Calculated properties

1. VSeBr (Pmmn): DFT-r2SCAN (remark: the magnetic order is undecided) magnetic moment 0.67 μ_B/atom
2. KFePdF6 (Pnma): r2SCAN linear response, mean field molecular-field Néel point from a linear-response calculation 868 K
3. CsTa3O6(SeO3)2 (P-3m1): DFT-HSE06 theoretical Eg^dir 4.21 eV, ρ 5.89 g/cc, energy relative to competing phases -45 meV per atom
4. Ca2AuBi (P2_1/m): r2SCAN+rVV10 heat of formation -0.95 eV per atom
5. K3P (tripotassium phosphide) (Fm-3m): AFQMC on cohesion (with the RPA's size correction) atomisation energy per atom calculated with AFQMC 1.79 eV per atom, ratio of the correlation contribution to the total cohesive energy 62 %
6. Tb2O3 (diterbium trioxide) (C2/m): DFT-r2SCAN ρ 8.70 g/cc, energy relative to competing phases 25 meV per atom [expt.: density = 8.561 g/cm³ (monoclinic)]
7. CsMgAlSe3 (Cmcm): r2SCAN+rVV10 cell volume per atom 28.2 Å^3/atom
8. AgScSe2 (R3m): DFT-PBE cell volume per atom 24.2 Å^3/atom
9. LiNi3F12 (P1): r2SCAN+U cell volume per atom 10.4 Å^3/atom
10. BaCaPb (Pnma): HSE06 with spin-orbit coupling offset of the lowest direct bandgap above the fundamental bandgap (HSE06 hybrid functional with spin–orbit interaction) 0.06 eV, decrease in the HSE06 bandgap on including SOC 0.24 eV
11. ZrI3 (C2/c): r2SCAN+D4 theoretical E_gap 0.58 eV
12. CuAlBr4 (cuprous aluminum tetrabromide) (P-42c): DFT-r2SCAN magnetic moment 0.00 μ_B/atom
13. BaIr2As2 (P3_221): DFT-HSE06 theoretical Eg^dir 0.39 eV
14. cubic perovskite potassium magnesium trichloride: r2SCAN0 magnetic moment 0.00 μ_B/atom
15. Cs2SbF5 (I4mm): DFT-HSE06 heat of formation -2.66 eV per atom
16. Cs2NbVBr6 (P-3m1): r2SCAN+rVV10 ρ 4.76 g/cc, energy relative to competing phases 42 meV per atom, E_coh 3.73 eV per atom
17. ScNbNi2Sn2 (R3m): DFT-HSE06 theoretical E_gap 0.64 eV
18. GdRe4GeSi (Cmmm): DFT-r2SCAN heat of formation -0.37 eV per atom
19. CrAsTe3 (P21/m): r2SCAN+rVV10 heat of formation -0.24 eV per atom
20. La2Co2O3Se2 (I4/mmm): a study of an altermagnet's splitting in HSE06 (with r2SCAN's k-mesh correction) average altermagnetic spin splitting (HSE06) 0.161 eV
21. FeTiReO7 (R3): r2SCAN+U heat of formation -2.09 eV per atom
22. KLaTi2O6 (P4/mmm): r2SCAN+rVV10 ρ 5.19 g/cc, energy relative to competing phases -31 meV per atom, E_coh 6.63 eV per atom
23. LaSc2S4 (Cmcm): r2SCAN+rVV10 ρ 4.03 g/cc, E_coh 5.92 eV per atom, electronic DOS g(EF) 0.33 per eV per atom
24. Na2CdO2 (C2): DFT-r2SCAN clamped-ion permittivity ε∞ computed with the r2SCAN functional 3.91